r2SCAN with half a core hole gives an O atom (neighbours In at 2.08 Å (which has 4 O), In at 2.18 Å (5 O), In at 2.28 Å (6 O), In at 2.33 Å (5 O); 2.65 Å from the defect) at an O vacancy (charge +2; the missing O was bonded to 3 In and 1 Ga; nearest metals In at 1.7 Å, Ga at 2.5 Å, In at 2.5 Å, In at 2.6 Å and Zn at 3.0 Å) in amorphous InGaZnO4 with a low mass density of 5.53 g cm⁻³ (broadened by 1 eV, energy scale aligned to the experimental peak of ZnO) (remark: not checked against measurements; a learned potential made the glass; includes a lasting rearrangement of the glass) a cross section at the 1st of 4 maxima in the O K-edge NEXAFS spectrum of 1.02 Mb, an O K-edge absorption cross section at the 2nd of 4 peaks of 0.87 Mb, an oxygen K-edge X-ray absorption cross section at peak 3 of 4 of 0.96 Mb and an absolute height of the 4th of 4 oxygen K-edge XAS peaks of 0.40 Mb.